DFT results

compound	symmetry	theory	E_form [eV per atom]
monoclinic Na₆H₄IBr	C2/m	PET-OMat-S (machine-learned potential)	-0.56
SrMgZn2Ge2	P-3m1	PET-OMAD-S (machine-learned potential)	-0.36